Calculations on the reaction SiH2I2* → SiH2I* + I* on Si-terminated NbSi2(10-12) precovered with 9.1 Cl per nm² (1.53 nm² cell) with rev-vdW-DF2 (remark: the layer has a lower arrangement that the search missed; the surface itself rearranges; counts from the reactant's rearranged layer; the top may be too high, as its layer is in a higher form than the reactant's; the search may have missed a lower arrangement of the layer; may include a further rebuilding of the surface) yield an I–Si distance in the transition state, breaking bond of 2.88 angstrom, a magnitude of the TS imaginary frequency with the slab atoms held fixed of 47 cm^-1, a net charge on the adsorbate at the saddle point (Bader partitioning) of -0.02 e and a ZPE correction to Ea,fwd of -0.03 eV.